{"compound": "NbH", "space_group": "I4/mmm", "system": "(001) surface, 11.8 Å film", "method": "PBE", "vacuum work function [eV]": 3.67}
{"compound": "(11-20)-oriented Zr2CN surface", "space_group": "R-3m", "system": "8.2 Å film", "method": "r²SCAN", "vacuum work function [eV]": 2.84}